{"formula": "tetragonal BaO₃", "sg": "P4̄2₁m", "xc": "DFT (r2SCAN)", "formation energy per atom [eV per atom]": -1.4}
{"formula": "Ca3Nb2O8", "sg": "C2/m", "xc": "r2SCAN+rVV10", "formation energy per atom [eV per atom]": -3.2}
{"formula": "monoclinic Ac₅Pt₂O₁₂", "sg": "C2/m", "xc": "DFT (r2SCAN)", "formation energy per atom [eV per atom]": -2.7}
{"formula": "BaZn2(AsO4)2", "sg": "P21/c", "xc": "hybrid DFT (HSE06)", "formation energy per atom [eV per atom]": -1.8}
{"formula": "orthorhombic LiEuSn", "sg": "Pnma", "xc": "DFT (r2SCAN)", "formation energy per atom [eV per atom]": -0.6}
{"formula": "tetragonal Zr₄NiZn", "sg": "P4/mcc", "xc": "DFT (r2SCAN)", "formation energy per atom [eV per atom]": -0.2}
{"formula": "cubic ordered Ta₀.₇₅Nb₀.₂₅", "sg": "Fm3̄m", "xc": "r2SCAN+rVV10", "formation energy per atom [eV per atom]": 0.0}
{"formula": "trigonal ordered Mg₀.₈Cd₀.₂Se", "sg": "P3m1", "xc": "DFT (r2SCAN)", "formation energy per atom [eV per atom]": -1.3}
{"formula": "B20 CoGe", "sg": "P213", "xc": "DFT (r2SCAN)", "formation energy per atom [eV per atom]": 0.0}
{"formula": "tetragonal MgPtGa₄", "sg": "I4/mcm", "xc": "r2SCAN+rVV10", "formation energy per atom [eV per atom]": -0.4}
{"formula": "orthorhombic ZrTi₂Ge", "sg": "Cmcm", "xc": "DFT-PBEsol", "formation energy per atom [eV per atom]": -0.6}
{"formula": "monoclinic ordered Mg₀.₄Cd₀.₂Zn₀.₄Te", "sg": "C2", "xc": "hybrid DFT (HSE06)", "formation energy per atom [eV per atom]": -0.8}